DFT results

According to an independent-particle absorption spectrum (r²SCAN+rVV10, shifted to G0W0's gap), zinc-blende magnesium selenide in F-43m (gap: G0W0, wavelength: 589, thickness: 500) has a constringence of 26.4.
According to r²SCAN, ordered Ba1.5Ca1.5Sb2 in Pmc21 has a computed direct band gap of 0.89 eV.
At the r²SCAN level, MnCuAl2 in I4/mmm shows a formation enthalpy of -0.22 eV atom⁻¹.
At the r²SCAN level, Ta4ReSi3 in I4/mcm shows a magnetic moment per atom of 0.00 μ_B/atom.
According to r²SCAN+U, CeU2O7 in Cm has a formation enthalpy of -3.44 eV atom⁻¹.
At the an optimally tuned hybrid (PBE-based) level, KLaSe2 in R-3m shows a tuned short-range Hartree–Fock exchange fraction of 36.6 % and a spread Ω of the Wannier function used in the optimal tuning of 2.65 Å².
According to r²SCAN, AuBi2I in P63/mmc has a ρ_calc of 9.13 g/cc, a decomposition energy (negative if stable) of 32 meV per atom, an atomisation energy per atom of 2.46 eV atom⁻¹ and a total DOS at the Fermi energy of 0.12 per eV per atom.
At the r²SCAN level, dinickel boride in C2/m (spin-restricted) shows a formation enthalpy of -0.27 eV atom⁻¹. When Ni2B (tetragonal, I4/mcm) is measured, the formation enthalpy is -63.8 kJ/mol (298 K).
At the r²SCAN+rVV10 level, SiPS in Cmm2 shows a magnetic moment per atom of 0.00 μ_B/atom.
According to r²SCAN, Tl2BaO4 in Fd-3m has a V/N of 17.6 Å3/atom.
According to AFQMC on the volume (against r²SCAN+rVV10), aluminum metaborate in P-31m has an AFQMC volume correction of 2.0 %.
At the r²SCAN+rVV10 level, CsAg2PS4 in I222 shows a magnetic moment per atom of 0.00 μ_B/atom.
At the PBE level, double perovskite Ca2ScTaO6 shows a formation enthalpy of -3.20 eV atom⁻¹.
According to r²SCAN, CuAu3S2 in C2/m has a formation enthalpy of -0.12 eV atom⁻¹.
According to r²SCANh, Y2(BO3)Cl3 in P-62m has a formation enthalpy of -2.84 eV atom⁻¹.
According to HSE06, IrIBr2 in C2/m has a computed direct band gap of 2.36 eV.
According to r²SCAN, CrPtSb in P213 (spin-restricted) has a B0 of 150 GPa.
At the r²SCAN level, LaNi2Rh3H6 in P3m1 shows a V/N of 9.5 Å3/atom.
According to r²SCAN, Fe6Co9Cu in P4/mmm has a V/N of 11.3 Å3/atom.
At the HSE06 level, Cs2TlGaF6 in P-3m1 shows a computed direct band gap of 5.89 eV.
At the r²SCAN+rVV10 level, In3CrTe5 in P3m1 shows a V/N of 33.1 Å3/atom.
At the PBE level, Ta4BeSi in P4/nbm shows a ρ_calc of 13.53 g/cc, an atomisation energy per atom of 7.26 eV atom⁻¹ and a total DOS at the Fermi energy of 0.51 per eV per atom.
At the r²SCAN level, KMn4AsS3 in Amm2 shows a maximum local magnetic moment of 3.89 μB, a magnetic polarization J of 0.00 T and an E(lowest non-FM order) − E(FM) of -496 meV per magnetic atom.
At the PBE level, Mn2FeF6 in C2/m shows a formation enthalpy of -2.14 eV atom⁻¹.
According to optB86b-vdW, K2PdSe2 in Immm has a magnetic moment per atom of 0.00 μ_B/atom.
According to r²SCAN+U, NiRh2O6 in P42/mnm has a maximum local magnetic moment of 1.42 μB, a magnetic polarization J of 0.14 T, a spin polarization ratio at the Fermi energy (absolute value) of 44 % and an E(lowest non-FM order) − E(FM) of 17 meV per magnetic atom.
According to r²SCAN, hafnium trihydride in Pm-3n has a rigidity modulus of 70 GPa and a Young modulus of 184 GPa.
According to r²SCAN+U, Na3Co2O5 in P21/m has a V/N of 9.8 Å3/atom.
According to r²SCAN+rVV10, TlInP2S6 in P-31c has a V/N of 24.1 Å3/atom.
At the r²SCAN level, BaPd2Si2 in I4/mmm shows a B0 of 55 GPa.
According to PBE, Ta2AlC MAX phase in P63/mmc has a ρ_calc of 11.51 g/cc, a decomposition energy (negative if stable) of -7 meV per atom, an atomisation energy per atom of 7.43 eV atom⁻¹ and a total DOS at the Fermi energy of 0.35 per eV per atom. In experiments on it, the density is 11.46 g/cm³.
According to r²SCAN, Ho3WN4 in Pm-3m (remark: 4f moments left out) has a magnetic moment per atom of 0.00 μ_B/atom.